Simulation summary

GeSnC in I4_1md by HSE → volume 18.3 Å^3/atom
TiMo5Al2 in P-4m2 by vdW-DF2 → volume 16.3 Å^3/atom